DFT results

According to r²SCAN with HSE06 band edges, Ni3Sb on N-terminated diamond(111) (remark: this method failed its lab check) has an n-SBH of 1.43 eV and a p-SBH of 3.86 eV. At the r²SCAN with HSE06 band edges level, the BaSi–Si(111) interface, with segregated Be (remark: this method failed its lab check) shows an n-SBH of 0.71 eV and a p-SBH of 0.41 eV. According to r²SCAN+rVV10 with HSE06 band edges, tetragonal MoO2(101) deposited on orthorhombic Ta3N5(110) (remark: this method failed a lab check: a barrier's change between two metals on one substrate) has an n-SBH of 0.26 eV and a p-SBH of 1.98 eV. At the r²SCAN+rVV10 with HSE06 band edges level, hexagonal Ni3N(10-11) deposited on rhombohedral LaCuO2(11-20) (remark: this method failed a lab check: a barrier's change between two metals on one substrate) shows an n-SBH of 1.75 eV and a p-SBH of 2.07 eV. According to r²SCAN with HSE06 band edges, the MoB–BeTe(001) interface (remark: this method failed its lab check) has an n-SBH of 2.27 eV and a p-SBH of 0.14 eV. According to r²SCAN+rVV10 with HSE06 band edges, cubic Mo3Ge(111) deposited on trigonal Pd3P2S8(0001) (remark: this method failed a lab check: a barrier's change between two metals on one substrate) has an n-SBH of 1.43 eV and a p-SBH of 1.09 eV. At the r²SCAN+rVV10 with HSE06 band edges level, Fm-3m HfN(100) on Fm-3m CaF2(111) (remark: this method failed a lab check: a barrier's change between two metals on one substrate) shows an n-SBH of 1.31 eV and a p-SBH of 8.18 eV. At the r²SCAN+rVV10 with HSE06 band edges level, NbS2/ML PtSe2 (remark: this method failed a lab check: a barrier's change between two contacts, against spectra) shows an n-SBH of 1.575 eV and a p-SBH of 0.167 eV. According to r²SCAN with HSE06 band edges, the Ni3Sn4–4H-SiC(000-1) interface (remark: this method failed its lab check) has an n-SBH of 1.65 eV and a p-SBH of 1.49 eV. At the r²SCAN with HSE06 band edges level, the Y3Si5–AlAs(110) interface (remark: this method failed a lab check: a barrier's change between two contacts on one III–V crystal; this method failed a lab check: a barrier's change between two nitrides or other such compounds on Si or Ge) shows an n-SBH of 0.68 eV and a p-SBH of 1.31 eV. According to r²SCAN with HSE06 band edges, the TiIr–AlGaN2(10-10) interface (remark: this method failed its lab check) has an n-SBH of 1.16 eV and a p-SBH of 3.02 eV. At the r²SCAN+rVV10 with HSE06 band edges level, Co(0001)/sinoite-type Si2N2O(110) shows an n-SBH of 4.17 eV. According to r²SCAN+rVV10 with HSE06 band edges, In(101)/ML PdS2 (remark: this method failed a lab check: a barrier's change between two contacts, against spectra) has an n-SBH of 0.442 eV and a p-SBH of 1.795 eV. At the r²SCAN+rVV10 with HSE06 band edges level, I4/mmm TiAl3(101) on Ibam Ba2ZnAs2(110) (remark: this method failed a lab check: a barrier's change between two metals on one substrate) shows an n-SBH of 0.37 eV and a p-SBH of 0.75 eV. According to r²SCAN with HSE06 band edges, the WNi4–Cd2SeTe(001) interface (remark: this method failed its lab check) has an n-SBH of 0.31 eV and a p-SBH of 0.78 eV. According to r²SCAN+rVV10 with HSE06 band edges, monolayer WS2 on V(100) (remark: the sheet didn't stay whole; this method failed a lab check: a barrier's change between two contacts, against spectra) has an n-SBH of 0.857 eV and a p-SBH of 1.209 eV. At the r²SCAN with HSE06 band edges level, the VB2–β-Ga2O3(001) interface (remark: this method failed its lab check) shows an n-SBH of 0.20 eV and a p-SBH of 3.99 eV. According to r²SCAN+rVV10 with HSE06 band edges, monoclinic Pd5B2(100) deposited on orthorhombic AlInN2(010) [wurtzite (10-10)] (remark: this method failed a lab check: a barrier's change between two metals on one substrate) has an n-SBH of 0.88 eV and a p-SBH of 1.63 eV. At the r²SCAN with HSE06 band edges level, Ti2Pd3 on InAlAs2(110) (remark: this method failed its lab check) shows an n-SBH of 0.49 eV and a p-SBH of 0.87 eV. According to DFT (r2SCAN), Co in place of Ti at the interface of C49-TiSi2(131) on Si(111) (1.3×10¹⁴ per cm²) (remark: another sort of site lies lower; a nearly equal site gives another shift; an idealized interface; this method failed its lab check) has an electron SBH of 0.57 eV and a p-type SBH of 0.21 eV. At the r²SCAN with HSE06 band edges level, Ni2Ga3 on ZnSe(001) (remark: this method failed its lab check) shows an n-SBH of 0.85 eV and a p-SBH of 1.44 eV. At the r²SCAN+rVV10 with HSE06 band edges level, Ru(0001)/Sr-terminated orthorhombic perovskite-type SrHfO3(010) shows an n-SBH of 2.43 eV. According to r²SCAN with HSE06 band edges, the CoGa–Cd2SeTe(001) interface (remark: this method failed a lab check: a barrier's change between two contacts on one III–V crystal; this method failed a lab check: a barrier's change between two nitrides or other such compounds on Si or Ge) has an n-SBH of -0.26 eV and a p-SBH of 1.36 eV. According to r²SCAN+rVV10 with HSE06 band edges, bcc Li(100) deposited on hexagonal KSnAs(10-10) (remark: this method failed a lab check: a barrier's change between two metals on one substrate) has an n-SBH of 0.32 eV and a p-SBH of 0.54 eV.